Calculated properties

Compound; Symmetry; System; Method; Remark; Result
La₃Pt₂Ge₄; C2/m, #12; (010) surface plane, 6.5 Å film; HSE06; -; density of states N(E) averaged over approximately EF ± 0.2 eV 0.458 states/eV per atom
Hf₄GeSi; I422, #97; -; v2-sregTM; -; density of states N(E) averaged over approximately EF ± 0.2 eV 0.398 states/eV per atom
MoMn2Al; Fm-3m; (110) surface, 6.2 Å film; r2SCAN; doubtful; "density of states N(E) averaged over approximately EF ± 0.2 eV 0.646 states/eV per atom; spin polarization around the Fermi energy 26.20 %; highest spin moment of any atom 3.921 μB"
CaPd₄In₂; -; (100) slab, about 8 Å thick (on the ordered crystal's own axes), with Tl for the outermost In; r2SCAN; doubtful; density of states N(E) averaged over approximately EF ± 0.2 eV 0.439 states/eV per atom
Au5Ag; -; (10-10) film, about 9 Å thick ({11-20} on the underlying hexagonal axes), with Mg for the outermost Au; PBEsol; doubtful; density of states N(E) averaged over approximately EF ± 0.2 eV 0.370 states/eV per atom
HfTe₂; R3̄m, #166; 2D sheet, 3 layers; LDA; -; density of states N(E) averaged over approximately EF ± 0.2 eV 0.261 states/eV per atom
Pt₄Ni₄Ga; I4/mmm, #139; -; PBEsol; -; "density of states N(E) averaged over approximately EF ± 0.2 eV 1.193 states/eV per atom; spin polarization around the Fermi energy -22.22 %; G_Hill 91.78 GPa; Hill Young's modulus EH 244.5 GPa; C11 380.5 GPa; C12 150.1 GPa"
YMn₂Si₂; I4/mmm, #139; (100) surface plane, 3.8 Å film; TM; -; "density of states N(E) averaged over approximately EF ± 0.2 eV 0.734 states/eV per atom; highest spin moment of any atom 2.775 μB"
Ir₂PdGa₃; P4/mmm, #123; (101) surface plane, 8.4 Å film; PBEsol; -; density of states N(E) averaged over approximately EF ± 0.2 eV 0.458 states/eV per atom
Hf₂TiGe₂; P4/mbm, #127; (101) surface plane, 9.8 Å film; r²SCAN+SOC; -; density of states N(E) averaged over approximately EF ± 0.2 eV 0.874 states/eV per atom
LaY₄Al₅; P4/mmm, #123; (101) surface plane, 10.6 Å film; r2SCAN; -; density of states N(E) averaged over approximately EF ± 0.2 eV 0.652 states/eV per atom
Sc₄PdAg₃; P4/mmm, #123; (110) surface plane, 9.4 Å film; r2SCAN; doubtful: the k-mesh, or the interpolation on it, may be too coarse; density of states N(E) averaged over approximately EF ± 0.2 eV 0.837 states/eV per atom
MoRh₄Pt₄; I4/mmm, #139; (100) surface plane, 8.2 Å film; r²SCAN+SOC; -; density of states N(E) averaged over approximately EF ± 0.2 eV 1.416 states/eV per atom
HfPd₄Al₃; R3̄m, #166; (112̄0) surface plane, 6.6 Å film; PBEsol; -; density of states N(E) averaged over approximately EF ± 0.2 eV 0.425 states/eV per atom
Y₃PtZn₃Si₂; -; (101̄0) slab, about 12 Å thick (on the ordered crystal's own axes), with La for the outermost Y; HSE06; -; density of states N(E) averaged over approximately EF ± 0.2 eV 0.395 states/eV per atom
MnAgZn; P4/nmm; (110) surface, 3.9 Å film; optPBE-vdW; -; density of states N(E) averaged over approximately EF ± 0.2 eV 0.869 states/eV per atom
Ga; -; (010) slab, about 12 Å thick, with Al for the outermost Ga; vdW-DF-cx; doubtful; density of states N(E) averaged over approximately EF ± 0.2 eV 0.406 states/eV per atom
MgOsO₄; -; (010) slab, about 13 Å thick ({110} on the underlying tetragonal axes), with S for the outermost O; HSE06; -; "density of states N(E) averaged over approximately EF ± 0.2 eV 0.052 states/eV per atom; spin polarization around the Fermi energy 29.41 %"
V₅Pd; C2/m, #12; (100) surface plane, 13.3 Å film; WC; -; density of states N(E) averaged over approximately EF ± 0.2 eV 1.046 states/eV per atom
IrNiSe₄; C2/m, #12; -; LDA; -; density of states N(E) averaged over approximately EF ± 0.2 eV 0.410 states/eV per atom
La₃Ag₄Sn₂Ge₂; C2/m, #12; (110) surface plane, 12.9 Å film; HSE06; -; density of states N(E) averaged over approximately EF ± 0.2 eV 0.437 states/eV per atom
CaMgLa₂; P4mm, #99; (110) surface plane, 5.2 Å film; LDA; -; density of states N(E) averaged over approximately EF ± 0.2 eV 1.440 states/eV per atom
SrCa2Pd2; P4/mbm; (100) surface, 15.8 Å film; r²SCAN+SOC; -; density of states N(E) averaged over approximately EF ± 0.2 eV 0.326 states/eV per atom
TiNb₂N₃; P6̄m2, #187; -; r2SCAN; -; density of states N(E) averaged over approximately EF ± 0.2 eV 0.386 states/eV per atom
Nb₂Cu₃Al; P6₃/mmc, #194; (101̄0) surface plane, 8.5 Å film; r2SCAN; -; "density of states N(E) averaged over approximately EF ± 0.2 eV 0.679 states/eV per atom; spin polarization around the Fermi energy -12.45 %; highest spin moment of any atom 0.433 μB"
L21 ScCu₂Ga; -; -; HISS; -; "density of states N(E) averaged over approximately EF ± 0.2 eV 0.237 states/eV per atom; mean carrier speed at the Fermi energy 7.927 10⁵ m/s"
YRh₄Ga₂Al; R3̄m, #166; (101̄0) surface plane, 3.7 Å film; PBEsol; -; density of states N(E) averaged over approximately EF ± 0.2 eV 0.542 states/eV per atom
RhAl₈; I4/mmm, #139; (101) surface plane, 10.7 Å film; r²SCAN+SOC; -; density of states N(E) averaged over approximately EF ± 0.2 eV 0.387 states/eV per atom
YRu₂Ge₂; I4/mmm, #139; -; WC; -; density of states N(E) averaged over approximately EF ± 0.2 eV 0.541 states/eV per atom
Ag₂Cu₃; R3̄m, #166; -; vdW-DF-cx; -; density of states N(E) averaged over approximately EF ± 0.2 eV 0.283 states/eV per atom
Ca₅Ag; P4/mmm, #123; (110) surface plane, 8.0 Å film; r2SCAN; -; density of states N(E) averaged over approximately EF ± 0.2 eV 1.056 states/eV per atom
HfTi2Ga2; P4/mbm; (100) surface, 7.2 Å film; rev-vdW-DF2; -; density of states N(E) averaged over approximately EF ± 0.2 eV 1.275 states/eV per atom